{"compound": "gaseous CoMe(CO)2", "system": "name: dicarbonyl(methyl)cobalt", "method": "ωB97M-V//ωB97X-D3(BJ)", "remark": "spin-contaminated", "root-mean-square (RMS) radius of the orbital from which the electron is removed in vertical ionization [angstrom]": 1.7}
{"compound": "gaseous Zr(CF3)(OMe)3", "system": "name: trimethoxo(trifluoromethyl)zirconium", "method": "ωB97M-V//ωB97X-D3(BJ)", "root-mean-square (RMS) radius of the orbital from which the electron is removed in vertical ionization [angstrom]": 1.7}
{"compound": "gaseous SiMe(OEt)2", "system": "name: diethoxo(methyl)silicon", "method": "ωB97M-V//ωB97X-D3(BJ)", "root-mean-square (RMS) radius of the orbital from which the electron is removed in vertical ionization [angstrom]": 1.7}
{"compound": "gaseous SiFClBr", "system": "name: bromochlorofluorosilyl radical", "method": "ωB97M-V//ωB97X-D3(BJ)", "root-mean-square (RMS) radius of the orbital from which the electron is removed in vertical ionization [angstrom]": 1.8}
{"compound": "gaseous ZnCl2(PMe3)", "system": "name: dichloro(trimethylphosphine)zinc", "method": "ωB97M-V//ωB97X-D3(BJ)", "root-mean-square (RMS) radius of the orbital from which the electron is removed in vertical ionization [angstrom]": 2.4}
{"compound": "gaseous SiMe2(OH)", "system": "name: hydroxodimethylsilicon", "method": "ωB97M-V//ωB97X-D3(BJ)", "root-mean-square (RMS) radius of the orbital from which the electron is removed in vertical ionization [angstrom]": 1.7}
{"compound": "gaseous Si(nPr)F2", "system": "name: difluoro(propyl)silicon", "method": "ωB97M-V//ωB97X-D3(BJ)", "root-mean-square (RMS) radius of the orbital from which the electron is removed in vertical ionization [angstrom]": 1.7}